At the optB86b-vdW on r2SCAN geometries level, gallium replacing rhodium in RhSi (rhodium silicide) (space group Pnma, #62) (rich limits set by the pure elements or spontaneous vacancies, ignoring other compounds) (remark: not checked against measurements) shows a solution energy of Ga under Rh-rich conditions, relative to bulk Ga of 2.24 eV and a solution energy of Ga under Si-rich conditions, relative to bulk Ga of 0.67 eV.
According to HSE06 ΔSCF on r2SCAN geometries, an O atom (neighbours Ga at 1.81 Å (which has 4 O), Ga at 1.85 Å (4 O), In at 2.31 Å (3 O); 3.57 Å from the defect) at an O vacancy holding one H (charge -1; as H on metal; the missing O was bonded to 1 In, 1 Ga and 1 Zn; nearest metals In at 1.6 Å, Zn at 1.9 Å, Ga at 2.1 Å, Ga at 3.1 Å and Ga at 3.3 Å) in amorphous In-Ga-Zn-O (In:Ga:Zn = 1:2:1) (remark: not checked against measurements; a learned potential made the glass; it may ionize in a larger cell; metals trap two of the electrons, and in HSE06 such forms are almost never as stable as charge +1; includes a lasting rearrangement of the glass; without the cell's charged background, about 0.2 eV higher per unit of positive charge) has an E_B(O 1s) − ⟨E_B(O 1s, defect-free film)⟩ of -0.35 eV.
At the HSE06 level, a pair made of titanium replacing zirconium and fluorine replacing oxygen in monoclinic zirconia (charge 0, spin 1/2, on the O site with 3 Zr at a mean 2.09 Å, about C1 symmetry, nucleus: Zr with 7 O at 2.07 to 2.26 Å, 3.41 Å from the atom with the most spin) (remark: not checked against measurements) shows a ⁹¹Zr quadrupole coupling constant C_Q of -20.2 MHz and a nuclear quadrupole coupling asymmetry η of 0.09.
According to r2SCAN, iron at an interstitial site in ZnO (zinc oxide) (charge +2, 4 unpaired electrons) has an on-site IFC of Fe (softest axis) of 8.2 eV/Å², an on-site IFC of Fe (intermediate axis) of 9.3 eV/Å² and an on-site force constant of Fe along the stiffest direction of 18.0 eV/Å².
According to DD-r2SCAN, a pair made of hydrogen at an interstitial site and chlorine replacing tellurium in ZnTe (zinc telluride) (in its lowest form at each charge) (remark: the pair may not be bound; not checked against measurements) has a lowest of the three principal elastic dipole components, charge +2, Fermi level pinned to the VBM (positive = lattice dilation) of 7.4 eV, a median eigenvalue of P_ij for q = +2 and E_F = E_v (positive = lattice expansion) of 8.7 eV and a maximum eigenvalue of the elastic dipole tensor P_ij for q = +2 and E_F = E_VBM (positive = expansive) of 9.6 eV.
At the rev-vdW-DF2 level, adsorbed AlBr2 on the Al-terminated ZrAl3(110) slab in the D0₂₃ structure (remark: this method missed its lab check) shows an energy of formation from Al(s), HBr(g) and H2(g) of -3.56 eV.
According to r2SCAN on r2SCAN+rVV10 geometries, the reaction Si-O + H2S → Si-SH + H-O of one molecule with one Si-O bond in amorphous Si2N2O (at one 1.64 Å bond picked as typical, with the attacked Si bonded to 1 O and 3 N, and the leaving O to 2 Si at an angle of 114° to the bond) (remark: the same calculation in r2SCAN+rVV10 missed its lab check on reaction energies; a learned potential made the glass; other bonds change too; the attacked bond doesn't fully break) has a ΔE_rxn (vs. free molecule + empty glass, negative = favourable) of 3.13 eV.
According to HSE06, Rh on Ga's site in zinc-blende GaP (space group F-43m) (in its lowest form at each charge) (remark: the spin is unsure; not checked against measurements) has a (0/−) defect level above the top of the valence band of 0.92 eV, a linear pressure coefficient of ε(0/-1) − E_VBM of 24 meV/GPa and a pressure coefficient of E_C − ε(0/-1) of -44 meV/GPa.
According to r2SCAN ΔSCF on r2SCAN+rVV10 geometries, an O atom (bonded to O and 2 Hf of the surface) of adsorbed atomic O on clean m-HfO2(-111) (coverage 0.76 per nm²) (remark: not checked against measurements; less sure, as electrons probably drifted into a level that the hole pulls down) has an O 1s core-level shift with respect to O bound to 2 H atoms in gaseous H2O of -2.15 eV and a final-state relaxation contribution to the O 1s chemical shift from oxygen bonded to 2 hydrogen atoms in the free H2O molecule of -4.12 eV.
At the r2SCAN+rVV10 level, the reaction Si-H + HBr → Si-Br + H2 of one molecule with one Si-H bond in hydrogenated amorphous silicon carbide (a-SiC:H, 42 at.% H, Si40C44H60 cell) (at one 1.5 Å bond picked for a low transition state, with the attacked Si bonded to 1 H and 3 C, and the leaving H to 1 Si, at the transition state) (remark: the glass is a bond-switching model) shows a q_Bader(attacked Si) of 2.56 e, an atoms-in-molecules (AIM) net charge of the leaving hydrogen of -0.06 e, an AIM charge on the bromine atom from the reactant molecule of -0.69 e and a Bader charge q(H) of the transferred atom of 0.02 e.
According to HSE06 ΔSCF, a Hf atom (bonded to 6 O at 1.95 to 2.49 Å; 0.8 Å into the amorphous SiO2 from the SiO2/HfO2 interface nearest the channel's lower face) in a stack of HfO2/SiO2 on Si0.75Ge0.25(001) strained to Si (remark: atoms' shifts narrowly missed their lab check; one small model of the interface; the alloy is an ordered stand-in; a final state kept from drawing electrons into an empty level; the frozen core made Hf's shifts 21% too large in test molecules; includes this model's interface dipole) has a hafnium 4f binding energy minus its average over the interior of the amorphous HfO2 layer of 0.48 eV.
According to r2SCAN+rVV10, an adsorbed Ni atom on suspended monolayer WS2 (2H phase) under 2% biaxial compression (remark: such values missed their lab check) has a (+/0) defect level above the top of the valence band of -0.07 eV, a (+/0) defect level below the bottom of the conduction band of 2.17 eV, an ε(+1/0) − E_vac of -5.93 eV, a (0/−) defect level above the top of the valence band of 2.39 eV, a (0/−) defect level below the bottom of the conduction band of -0.28 eV and an ε(0/-1) − E_vac of -3.48 eV.
According to binary-encounter-Bethe (BEB) theory on G0W0 levels//ωB97X-D3(BJ), gaseous VO(NH2) (name: amidooxovanadium) (remark: not checked against measurements) has a 50 eV total electron ionisation (EI) cross-section of 8.34 Å², a 70 eV total electron ionisation (EI) cross-section of 8.98 Å², a 100 eV total electron ionisation (EI) cross-section of 8.98 Å², a 200 eV total electron ionisation (EI) cross-section of 7.54 Å², a 500 eV total electron ionisation (EI) cross-section of 4.66 Å² and a 1000 eV total electron ionisation (EI) cross-section of 2.89 Å².
According to CCSD(T)//ωB97X-D3(BJ), the gas-phase silylation reaction InF3 + Si2Cl6 → In(SiCl3)F2 + SiCl3F (remark: not checked against measurements) has a molar reaction enthalpy Δ_rH at T = 298 K of -145.9 kJ/mol.
At the ωB97M-V//ωB97X-D3(BJ) level, the pre-reaction complex of the gas-phase protolysis SnCl4 + CH3CH2OH → Sn(CH3CH2O)Cl3 + HCl (singlet) (remark: not checked against measurements) shows a H_rel (298 K, separated reactants as zero) of -43.6 kJ/mol.
At the BEEF-vdW on rev-vdW-DF2 geometries level, an ordered monolayer of the phosphonic acid C11H23O3P (R-PO(OH)2 → RPO3H* + ½ H2, R = undec-10-enyl) on bare Ir(111) (4.49 molecules per nm², 2 per cell) (remark: this kind of calculation missed its lab check; such changes were mostly too negative) shows a work-function modification Δϕ due to the coating of -2.18 eV.
At the LAK with a full core hole on r2SCAN geometries level, the O atom (of those within 4 Å) whose 1s level changes most at an O vacancy (charge +2) in amorphous Ga-Zn mixed oxide with a molar Ga-to-Zn ratio of 1:1 (remark: such values missed their lab check; a learned potential made the glass; most sites include a lasting rearrangement of the glass) shows a mean O K-edge NEXAFS onset of the 5 sites having 3 Ga as bonded neighbours (threshold of 0.25 Mb, spectra broadened by 1 eV and calibrated to the experimental peak of ZnO) of 532.52 eV, an average O K-edge XAS onset for the 5 atoms with 3 Ga and 1 Zn nearest neighbors (σ_abs = 0.25 Mb, 1 eV broadening, calibrated against the measured peak of ZnO) of 533.14 eV, an average O K-edge XAS onset for the 7 atoms with 1 Ga and 2 Zn nearest neighbors (σ_abs = 0.25 Mb, 1 eV broadening, calibrated against the measured peak of ZnO) of 531.76 eV, a center of gravity of the O K-edge absorption from 528 to 548 eV (mean of 36 sites, 1 eV broadening, energy scale calibrated to the measured ZnO peak) of 538.59 eV, a spectral centre of mass of the O K-edge absorption (528 to 548 eV, 1 eV smearing, calibrated using the measured peak of ZnO, minimum among 36 sites) of 538.24 eV and an O K-edge XANES centroid energy (max. of 36 sites, range 528–548 eV, broadening 1 eV, calibrated to the expt. ZnO peak) of 538.98 eV.
At the r2SCAN ΔSCF on r2SCAN+rVV10 geometries level, an O atom (bonded to O and Si of the surface) of adsorbed atomic O on α-cristobalite SiO2(101) with 4.9 Si-H per nm² (coverage 0.61 per nm²) (remark: its lab check passed, but had no case like this; at best metastable, as a reacted form is lower; a bond of the surface opens) shows an initial-state component of the O 1s binding energy shift with respect to the substrate line of 1.50 eV.
At the ωB97M-V//ωB97X-D3(BJ) level, the gas-phase dissociation Nb(SiMe3)Cl4⁺ (rearranged) → Nb(SiMe3)Cl3 + Cl⁺ (remark: not checked against measurements) shows a dissociation energy D_0 of 9.66 eV.
According to r2SCAN+rVV10, the band of the skeletal bend at C bonded to O and Ru (mixed with the antisymmetric Ru-C stretch of C bonded to O and Ru; skeletal bend at Ru bonded to six C and N; the lower in wavenumber of 2 such; one mode per cell) at the reacting site after the step Ru(chd)(CO)3 → Ru(chd)(CO)2* + CO (chd = 1,3-cyclohexadiene) on (0001) face of beta-Si3N4 carrying 6.0 NH2 sites and 6.0 NH sites per nm² (1.5 nm² cell) (remark: the product may have lower forms) has a relative weight of the specified vibration in the band of 44 %.
At the HSE06 level, an O vacancy with added S near the interface of amorphous La2O3 on amorphous SiO2 (0.5 Å into the amorphous La2O3 from interface 1) (remark: one site in one model; the glass itself may hold the carrier; includes a wider rearrangement of the stack; its depth differs with its charge; this method missed its lab check) shows a thermodynamic charge-state transition energy (0/-2) measured from the valence band top of amorphous La2O3 of 4.04 eV.
According to rev-vdW-DF2, the saddle point for S migration into the Si-terminated (011) surface of PtSi (axes b < a < c, 1.3 S atoms/nm², between its most stable site up to 2.37 Å deep and that 2.37 to 4.73 Å deep) (remark: the saddle leads to a state with a displaced host atom) has a greatest distance moved by a host atom of 1.70 Å and an elastic energy of the host crystal of 4.83 eV.
According to PBEsol on HSE06+D3(BJ) geometries, an O vacancy (charge +2; 4.2 Å into the amorphous HfO2 from the interface; nearest its centre are O at 1.8 Å, Hf at 2.3 Å and O at 2.4 Å) in a stack of 1L WS2 covered by amorphous HfO2 (remark: atoms' shifts narrowly missed their lab check; one small model of the interface) has an initial-state Hf 4f binding energy shift due to the defect, for a single atom 3.3 Å from the defect centre of 0.27 eV, an initial-state Hf 4f binding energy shift due to the defect, for a single atom 3.5 Å from the defect centre of 0.21 eV and an initial-state O 1s binding energy shift due to the defect, for a single atom 3.6 Å from the defect centre of 0.20 eV.
According to r2SCAN, V_O near the a-La2O3/a-HfO2 interface (0.5 Å into the amorphous La2O3 from interface 1, at a site bonded to 1 Hf + 3 La) (remark: one site in one model; the glass itself may hold the carrier; the same calculation in HSE06 missed its lab check) has a thermodynamic charge-state transition energy (+1/0) measured from the valence band top of amorphous La2O3 of 3.06 eV and a thermodynamic charge-state transition energy (0/-1) measured from the valence band top of amorphous La2O3 of 3.51 eV.